ferroelectric orthorhombic HfO2, silicon–zirconium complex (SiHf–ZrHf), charge +1, spin 1/2, about C1 symmetry, nucleus: Hf with 7 O at 2.10 to 2.24 Å, 3.62 Å from the atom with the most spin by PBEsol on HSE06 geometries (remark: the electron may be partly the host's own) -> spin density integrated over the atom's Voronoi cell -0.001 electrons
4H-SiC (P63mc), arsenic–boron complex (AsSi–BC), 4H polytype, charge +1, spin 1/2, on the quasi-cubic site of C and the quasi-cubic site of Si, about C1 symmetry, nucleus: Si with 3 C at 1.88 to 1.89 Å and 1 B at 1.93 Å, 1.93 Å from the atom with the most spin by DD-PBE0 on HSE06 geometries (remark: probably depends on the cell's size) -> spin density integrated over the atom's Voronoi cell 0.002 electrons